Calculated properties

Y3Bi5O12 (I-43m) | r2SCAN | strongest infrared line: 413 cm-1 | strongest infrared line's intensity: 6348 km/mol | total infrared intensity: 18121 km/mol | highest polar longitudinal frequency: 654 cm-1
orthorhombic NaLi₃Si₆ (Pnma, #62), calculated at 600 K | r2SCAN | lattice thermal conductivity within one 100 nm grain (a): 1.2 W/(m K) | lattice thermal conductivity within one 100 nm grain (b): 1.9 W/(m K) | lattice thermal conductivity within one 100 nm grain (c): 1.3 W/(m K)
Tl3AsO4 (P63) | r2SCAN | strongest Raman line: 81 cm-1 | strongest Raman line percent of area: 28 | strongest Raman line efficiency: 330 ×10⁻⁹ per cm per sr | total Raman efficiency: 1200 ×10⁻⁹ per cm per sr | mean electronic permittivity: 4.25
rhombohedral strontium nitride fluoride (R-3m, #166) | HSE06 | electronic permittivity: 3.95 | refractive index: 1.99 | birefringence: 0.164 | reflectance below the gap: 0.109 | electronic polarisability: 8.92 Å³ per formula unit
orthorhombic BaCu(CO₃)F₂ (Pbcm, #57) | r2SCAN | rms displacement at 298 K (Ba, a): 0.098 Å | rms displacement at 298 K (Ba, b): 0.098 Å | rms displacement at 298 K (Ba, c): 0.089 Å | rms displacement at 298 K (Cu, a): 0.090 Å | rms displacement at 298 K (Cu, b): 0.085 Å | rms displacement at 298 K (Cu, c): 0.090 Å
monoclinic silver permanganate (P2₁/c, #14) | r²SCAN + SOC (remark: The undoped crystal's own electrons and holes change the coefficient by 10 μV/K or more up to 10¹⁸ per cm³ at 600 K and up to 10²⁰ at 900 K, and the second set's often at heavier doping and lower temperature too. Those values hang on the gap, and on giving electrons and holes the same relaxation time. r2SCAN usually makes a gap too narrow. HSE06 gives these bands a gap of 1.41 eV) | undoped conductivity over relaxation time (best conducting, 600 K): 0.021 ×10¹⁸ per Ω m s | undoped conductivity over relaxation time (best conducting, 900 K): 0.32 ×10¹⁸ per Ω m s | undoped conductivity over relaxation time (second, 600 K): 0.0088 ×10¹⁸ per Ω m s | undoped conductivity over relaxation time (second, 900 K): 0.13 ×10¹⁸ per Ω m s | undoped conductivity over relaxation time (third, 600 K): 0.0031 ×10¹⁸ per Ω m s | undoped conductivity over relaxation time (third, 900 K): 0.059 ×10¹⁸ per Ω m s
tetragonal BaAg₂S₂ (I4₁/amd, #141) | r²SCAN and r²SCAN+rVV10 | highest polar longitudinal frequency: 357 cm-1
orthorhombic Ag₂CdGeS₄ (Pna2₁, #33), p-type carriers | r²SCAN + SOC (remark: The undoped crystal's own electrons and holes change the coefficient by 10 μV/K or more up to 10¹⁸ per cm³ at 900 K, and the second set's often at heavier doping and lower temperature too. Those values hang on the gap, and on giving electrons and holes the same relaxation time. r2SCAN usually makes a gap too narrow. HSE06 gives these bands a gap of 2.00 eV) | Seebeck coefficient at 300 K (doping 1e+18 per cm³): 598 μV/K | Seebeck coefficient at 300 K (doping 1e+19 per cm³): 402 μV/K | Seebeck coefficient at 300 K (doping 1e+20 per cm³): 219 μV/K | Seebeck coefficient at 300 K (doping 1e+21 per cm³): 81 μV/K